{"formula": "TiSeTe", "sg": "P3̄m1", "xc": "rev-vdW-DF2", "remark": "without LO-TO splitting", "highest optical phonon frequency at Γ [cm^-1]": 290}
{"formula": "CaGeS₂", "sg": "Pm", "xc": "DFT (PBEsol)", "remark": "without LO-TO splitting", "highest optical phonon frequency at Γ [cm^-1]": 271}
{"formula": "silver aluminium sulfide (AgAlS₂)", "sg": "Pna2₁", "case": "under 2 GPa pressure", "xc": "DFT (PBEsol)", "remark": "without LO-TO splitting", "highest optical phonon frequency at Γ [cm^-1]": 465}
{"formula": "nickel(II) selenide (NiSe)", "sg": "R3̄m", "xc": "rVV10", "remark": "without LO-TO splitting", "highest optical phonon frequency at Γ [cm^-1]": 247}
{"formula": "Sn₂Mg₂P₃As", "sg": "C2", "case": "(001)-plane biaxial strain: +1.5%", "xc": "hybrid DFT (HSE06)", "remark": "without LO-TO splitting", "highest optical phonon frequency at Γ [cm^-1]": 352}
{"formula": "ZnHg₂MgTe₄", "sg": "P3m1", "case": "sheared by +1.12% between the [112̄0] and [0001] axes", "xc": "hybrid DFT (HSE06)", "remark": "without LO-TO splitting", "highest optical phonon frequency at Γ [cm^-1]": 261}
{"formula": "Rh₂TiGe₂", "sg": "I4/mmm", "case": "(001)-plane biaxial strain: +1%", "xc": "DFT (PBEsol)", "remark": "without LO-TO splitting", "highest optical phonon frequency at Γ [cm^-1]": 345}
{"formula": "Si₂C₃", "sg": "C2/m", "xc": "DFT (PBEsol)", "remark": "without LO-TO splitting", "highest optical phonon frequency at Γ [cm^-1]": 957}
{"formula": "PbPt₅", "sg": "Cmmm", "xc": "DFT (r2SCAN)", "remark": "without LO-TO splitting", "highest optical phonon frequency at Γ [cm^-1]": 163}
{"formula": "AlAuRuMn", "sg": "F4̄3m", "xc": "PET-OMat-S (machine-learned potential)", "remark": "without LO-TO splitting", "highest optical phonon frequency at Γ [cm^-1]": 256}
{"formula": "Cu₃AgO₂", "sg": "P2", "case": "in the InCu₃O₂ lattice", "xc": "DFT (PBEsol)", "remark": "without LO-TO splitting", "highest optical phonon frequency at Γ [cm^-1]": 607}
{"formula": "Hg₂Cd₅S₆Se", "sg": "Imm2", "case": "uniaxial strain ∥ [100]: -1%", "xc": "DFT (r2SCAN)", "remark": "without LO-TO splitting", "highest optical phonon frequency at Γ [cm^-1]": 289}